{"formula": "initially bare monoclinic WO3(001), after replacing 3.7 O per nm² by S", "case": "reaction O(surface) + H2S(g) → S(surface) + H2O(g), 1.08 nm² cell", "xc": "HSE06//r2SCAN+rVV10", "remark": "not checked against measurements", "ΔEr averaged over coverage from 0 to this value [eV]": 0.14, "mean energy of reaction for raising the coverage from 2.8 per nm² to this value [eV]": 0.14}
{"formula": "S-covered Rh(100) at a coverage of 3.5 S atoms/nm², starting from the clean surface", "case": "reaction S(g) → S(surface), 1.15 nm² cell", "xc": "RPBE//r2SCAN+rVV10", "remark": "r2SCAN+rVV10 missed its lab check", "ΔEr averaged over coverage from 0 to this value [eV]": -5.44}
{"formula": "fluorinated m-HfO2(001), 7.6 bridging F nm⁻², after an uptake of 7.6 HF nm⁻²", "case": "reaction HF(g) → HF(surface, split or whole), 1.05 nm² cell", "xc": "rev-vdW-DF2//r2SCAN+rVV10", "remark": "not checked against measurements; a rebuilt layer, which a real surface needn't reach; the starting surface has a lower form", "ΔEr averaged over coverage from 0 to this value [eV]": -1.29, "mean energy of reaction for raising the coverage from 5.7 per nm² to this value [eV]": -1.09}
{"formula": "O-adsorbed NiSi(010) (21.3 atoms/nm² on the bare surface, Pnma setting with b shortest)", "case": "reaction O(g) → O(surface), 1.13 nm² cell", "xc": "r2SCAN+rVV10", "remark": "not checked against measurements; a rebuilt layer, which a real surface needn't reach; the starting surface has a lower form", "ΔEr averaged over coverage from 0 to this value [eV]": -6.86}
{"formula": "diamond(100)-(2×1), with one H on each dimer atom, after adsorbing 1.0 O per nm²", "case": "reaction O(g) → O(surface), 1.01 nm² cell", "xc": "RPBE//r2SCAN+rVV10", "remark": "r2SCAN+rVV10 missed its lab check on metals; a rebuilt layer, which a real surface needn't reach", "ΔEr averaged over coverage from 0 to this value [eV]": -3.99}
{"formula": "S-covered Ir(100) at a coverage of 0.9 S atoms/nm², starting from the clean surface", "case": "reaction 1/2 S2(g) → S(surface), 1.18 nm² cell", "xc": "rev-vdW-DF2//r2SCAN+rVV10", "remark": "r2SCAN+rVV10 missed its lab check", "ΔEr averaged over coverage from 0 to this value [eV]": -3.54}
{"formula": "tetragonal SrTiO3(001) surface with SrO termination, bare to begin with, plus 7.4 adsorbed HCl per nm²", "case": "reaction HCl(g) → HCl(surface, split or whole), 1.21 nm² cell", "xc": "RPBE//r2SCAN+rVV10", "remark": "not checked against measurements; a rebuilt layer, which a real surface needn't reach", "ΔEr averaged over coverage from 0 to this value [eV]": -1.61, "mean energy of reaction for raising the coverage from 5.0 per nm² to this value [eV]": -1.28}
{"formula": "Ge(110), with one H on each top Ge atom, after replacing 2.2 H per nm² by Br", "case": "reaction H(surface) + HBr(g) → Br(surface) + H2(g), 1.36 nm² cell", "xc": "HSE06//r2SCAN+rVV10", "remark": "r2SCAN+rVV10 missed its lab check on metals", "ΔEr averaged over coverage from 0 to this value [eV]": -0.66, "mean energy of reaction for raising the coverage from 0.7 per nm² to this value [eV]": -0.65}
{"formula": "initially clean rutile SnO2(110) slab after H adsorption to 9.3 H per nm²", "case": "reaction 1/2 H2(g) → H(surface), 1.29 nm² cell", "xc": "HSE06//r2SCAN+rVV10", "remark": "not checked against measurements; a rebuilt layer, which a real surface needn't reach; sensitive to the slab's thickness", "ΔEr averaged over coverage from 0 to this value [eV]": -0.65, "mean energy of reaction for raising the coverage from 6.2 per nm² to this value [eV]": -0.55}
{"formula": "S-covered Au(100) at a coverage of 3.0 S atoms/nm², starting from the clean surface", "case": "reaction 1/2 S2(g) → S(surface), 1.34 nm² cell", "xc": "rev-vdW-DF2//r2SCAN+rVV10", "remark": "r2SCAN+rVV10 missed its lab check", "ΔEr averaged over coverage from 0 to this value [eV]": -1.38, "mean energy of reaction for raising the coverage from 0.7 per nm² to this value [eV]": -1.40}
{"formula": "initially clean GaN(10-10) with 1.0 adsorbed HBr molecules per nm²", "case": "reaction HBr(g) → HBr(surface, split or whole), 0.99 nm² cell", "xc": "rev-vdW-DF2//r2SCAN+rVV10", "remark": "not checked against measurements", "ΔEr averaged over coverage from 0 to this value [eV]": -3.00}
{"formula": "O-covered Pd(111) at a coverage of 3.8 O atoms/nm², starting from the clean surface", "case": "reaction H2O(g) → O(surface) + H2(g), 0.79 nm² cell", "xc": "RPBE//r2SCAN+rVV10", "remark": "r2SCAN+rVV10 missed its lab check; its electronic state is in doubt; r2SCAN+rVV10's magnetism here may be an artefact", "ΔEr averaged over coverage from 0 to this value [eV]": 1.49}